* MnCoIr2 [C2/m, monoclinic]: DFT (r2SCAN) magnetic moment per atom 0.90 μB/atom
* K2SrSi4 [P2_13, cubic]: DFT (r2SCAN) magnetic moment per atom 0.00 μB/atom
* CuAsTeSe [P3m1, trigonal]: r²SCAN+rVV10 magnetic moment per atom 0.00 μB/atom
* NiTeO4 [Pnc2, orthorhombic]: r²SCAN+U magnetic moment per atom 0.00 μB/atom
* InSn2Bi [Pmmn, orthorhombic]: r²SCAN+rVV10 magnetic moment per atom 0.00 μB/atom
* NbMoO2 [Pm, monoclinic]: DFT (r2SCAN) (remark: the magnetic order is undecided) magnetic moment per atom 0.17 μB/atom
* Sc4Si3 [Pmc21]: DFT (r2SCAN) (remark: the magnetic order is undecided) magnetic moment per atom 0.15 μB/atom
* Li3AlCrO5 [Pna2_1, orthorhombic]: r²SCAN+U (remark: the magnetic order is undecided) magnetic moment per atom 0.20 μB/atom
* Ba2CuZrN3 [P4mm, tetragonal]: DFT (r2SCAN) magnetic moment per atom 0.00 μB/atom
* OsSe6 [P2_1/c, monoclinic]: r²SCAN+rVV10 magnetic moment per atom 0.00 μB/atom
* Cu5NbO4 [P-1]: DFT (r2SCAN) magnetic moment per atom 0.00 μB/atom
* AuSbO2 [Cc, monoclinic]: r²SCAN+rVV10 magnetic moment per atom 0.00 μB/atom
* B5O3N3 [Ama2, orthorhombic]: DFT (r2SCAN) magnetic moment per atom 0.00 μB/atom
* LiCuO2 [C2/m]: r²SCAN+U+rVV10 magnetic moment per atom 0.00 μB/atom
* ScSbS3 [I4/mmm, tetragonal]: r²SCAN+rVV10 magnetic moment per atom 0.00 μB/atom
* ZnNiO2 [C2/m, monoclinic]: r²SCAN+U magnetic moment per atom 0.00 μB/atom
* PbPdSe [P213]: DFT (r2SCAN) magnetic moment per atom 0.00 μB/atom
* BaNdV2O6 [P4/mmm, tetragonal]: DFT (r2SCAN) (remark: 4f moments left out; the magnetic order is undecided) magnetic moment per atom 0.00 μB/atom
* Ag2Zn2SiO5 [C2, monoclinic]: DFT (r2SCAN) magnetic moment per atom 0.00 μB/atom
* TiNbVAl [F-43m, cubic]: DFT (r2SCAN) magnetic moment per atom 0.25 μB/atom
* VBe2 [Fd-3m, cubic]: DFT (r2SCAN) (remark: the magnetic order is undecided) magnetic moment per atom 0.00 μB/atom
* YFe2B2 [I4/mmm]: DFT (r2SCAN) (remark: the magnetic order is undecided) magnetic moment per atom 0.59 μB/atom
* GeW2O7 [C2, monoclinic]: r²SCAN+U+rVV10 (remark: the magnetic order is undecided) magnetic moment per atom 0.20 μB/atom
* SiAsSe [P2/m, monoclinic]: r²SCAN+rVV10 magnetic moment per atom 0.00 μB/atom
* CrVO4-type titanium(III) phosphate: r²SCAN+U magnetic moment per atom 0.00 μB/atom
* Al3Si4Sb3 [P3, trigonal]: r²SCAN+rVV10 magnetic moment per atom 0.00 μB/atom
* SrRh2Se4 [Pnma, orthorhombic]: DFT (r2SCAN) magnetic moment per atom 0.00 μB/atom
* Fe9Be9AlSi8 [I4mm]: DFT (r2SCAN) magnetic moment per atom 0.00 μB/atom
* Ca3RuO5 [P2_1, monoclinic]: DFT (r2SCAN) (remark: the magnetic order is undecided) magnetic moment per atom 0.22 μB/atom
* Ti7Tc3O20 [I41md]: r²SCAN+U (remark: the magnetic order is undecided) magnetic moment per atom 0.00 μB/atom
* spinel cobalt rhodite: r²SCAN+U magnetic moment per atom 0.00 μB/atom
* Ag4WTe4 [P-3m1]: r²SCAN+rVV10 magnetic moment per atom 0.00 μB/atom